According to SevenNet-0 (machine-learned potential), Sc2Cu5NiGe (Cm) has an isotropic aggregate VS of 2.004 km s⁻¹ and a Debye temperature ΘD from the average sound velocity of 277.1 K.
At the PBEsol level, a neutral N interstitial in MnFe2PtNi12 (I4/mmm) (32-atom cell, from the pure elements) shows an energy of formation of 0.2 eV.
At the r2SCAN+rVV10 level, a neutral phosphorus vacancy (site 3 of 3) in Tc2P3 (C2/m) (P-rich limit, 30-atom supercell) (remark: doubtful: it includes the strain energy of another functional's geometry) shows an energy of formation of 2.2 eV.
According to HSE06, the (110) surface of MgAg8Sn2 (C2/m) (7.9 Å film) has an electron work function of 4.2 eV.
At the MACE-MPA-0 (machine-learned potential) level, ZnCuLa4(110) surface (P4/mmm) (10.5 Å thin film) shows a surface energy per unit area of 0.7 J/m^2.
At the SCAN+rVV10 level, IrRu5 (P-62m) shows an average DOS within approximately ±0.2 eV of the Fermi level of 0.717 states/eV per atom.
According to r2SCAN, V3SiC(001) surface (Pnma) (22.2 Å thin film) has an average DOS within approximately ±0.2 eV of the Fermi level of 0.630 states/eV per atom.
At the r2SCAN+D3(BJ) level, NaCsPH(11-20) surface (P3m1) (15.2 Å thin film) shows a calculated energy gap of 1.2 eV.